hybrid DFT (HSE06) run on Sc₅SeS₅ [P1̄, no. 2], aluminum substituting for scandium (Al_Sc) (site 2 of 3), 1 in 15 finished: substitution energy E_sub = 3.43 eV
PET-MAD-S 1.6 (machine-learned potential) run on Hf-Pd-Ag-Al compound HfPdAgAl [F4̄3m, no. 216], germanium substituting for aluminum (Ge_Al), 1 in 8 finished: substitution energy E_sub = 0.79 eV
hybrid DFT (HSE06) run on tetragonal Pt₃Al [P4/mbm, no. 127], gold substituting for aluminum (Au_Al), 1 in 8 finished: substitution energy E_sub = 4.22 eV
PET-OMAD-S (machine-learned potential) run on Cu-In compound Cu₃In [C2/m, no. 12], gallium substituting for indium (Ga_In), 1 in 8 finished: substitution energy E_sub = -0.47 eV